Br-doped HfS₂ (P3̅m1), 2.08% Br_S, 6.2×10²⁰ cm⁻³, bulk layered crystal, periodic array of neutral dopants, at the undoped r2SCAN+rVV10 lattice, site symmetry 3m
functional: r2SCAN+rVV10
remark: not checked against measurements
mean NN distance d_NN of Br: 2.804 Å
displacement Δr of Br relative to the host lattice site: 0.17 Å
average nearest-neighbor distance of the replaced atom in the undoped crystal: 2.539 Å